Calculated properties

| Formula | Case | Functional | Remark | Transition level above valence band of 4H-SiC (0/-1) [eV] |
|---|---|---|---|---|
| B on C's site with added H near the interface of SiO2 on 4H-SiC(11-20) | 2.2 Å into the 4H-SiC from interface 1 | TASK | one site in one model; one charge is only metastable; the same calculation in HSE06 missed its lab check | 3.08 |